{"compound": "zinc-blende mercury(II) telluride", "method": "r²SCAN", "Tr(κ_L)/3 at room temperature [W/(m K)]": 1.275, "directionally averaged lattice thermal conductivity at room temperature without isotope scattering [W/(m K)]": 1.277, "observed": "thermal conductivity 0.02 W/(cm K)"}